DFT results

Task: estimate the DFT-LDA result for a neutral selenium-site vacancy (V_Se) (site 1 of 4) in NbW3Se8 (No. 25) (24-atom cell, chemical potentials of the pure elements) (remark: doubtful: it includes the strain energy of another functional's geometry).
Answer: defect formation enthalpy ΔHf 3.6 eV

Task: estimate the GGA-PBE result for a neutral nickel-site vacancy (V_Ni) in CaF2-type NiSi2 (silicon-rich, 24 atoms/cell).
Answer: defect formation enthalpy ΔHf 1.2 eV

Task: estimate the PET-OMAD-S (machine-learned potential) result for a neutral Ge vacancy (site 2 of 4) in W5Ge4Si6 (P1) (30-atom cell, from the pure elements).
Answer: defect formation enthalpy ΔHf 1.5 eV

Q: What does SevenNet-l3i5 (machine-learned potential) give for a neutral Nb vacancy (site 2 of 2) in Nb4VS8 (P63/mmc) (26-atom cell, from the pure elements)?
A: The defect formation enthalpy ΔHf is 4.9 eV.

Q: What does DFT-LDA give for a neutral nitrogen-site vacancy (V_N) (site 4 of 8) in Ge3Si3N8 (No. 6) (28-atom cell, chemical potentials of the pure elements) (remark: doubtful: it includes the strain energy of another functional's geometry)?
A: The defect formation enthalpy ΔHf is 6.1 eV.

Task: estimate the rVV10 result for a neutral O interstitial in LaYH6O6 (P-6) (28-atom cell, from the pure elements) (remark: doubtful: it includes the strain energy of another functional's geometry).
Answer: defect formation enthalpy ΔHf 0.4 eV

Task: estimate the GGA-PBEsol result for a neutral Nb-on-Ge antisite (site 1 of 2) in ScGe2NbO8 (I-4) (24-atom cell, from the pure elements).
Answer: defect formation enthalpy ΔHf -2.2 eV

Task: estimate the r²SCAN+D3(BJ) result for a neutral aluminum-on-arsenic antisite (Al_As) (next to 1 Al and 3 Ga) in Ga2AlAs3 (No. 4) (24-atom cell, chemical potentials of the pure elements) (remark: doubtful: it includes the strain energy of another functional's geometry).
Answer: defect formation enthalpy ΔHf 3.0 eV

Q: What does DFT-LDA give for a neutral tungsten-on-molybdenum antisite (W_Mo) in WMoSeTe3 (No. 156) (24-atom cell, chemical potentials of the pure elements) (remark: doubtful: it includes the strain energy of another functional's geometry)?
A: The defect formation enthalpy ΔHf is 0.6 eV.

Q: What does GGA-PBE give for a neutral oxygen interstitial (O_i) in Ti4C3N (No. 221) (32-atom cell, chemical potentials of the pure elements) (remark: doubtful: it includes the strain energy of another functional's geometry)?
A: The defect formation enthalpy ΔHf is 2.7 eV.

Task: estimate the SevenNet-0 (machine-learned potential) result for a neutral gallium-site vacancy (V_Ga) (site 1 of 3) in Ga3Al2N5 (No. 8) (30-atom cell, chemical potentials of the pure elements).
Answer: defect formation enthalpy ΔHf 7.6 eV

Task: estimate the r2SCAN meta-GGA result for a neutral germanium-site vacancy (V_Ge) (next to 3 Si and 1 Sn) in Sn2GeSi (No. 156) (32-atom cell, chemical potentials of the pure elements).
Answer: defect formation enthalpy ΔHf 2.0 eV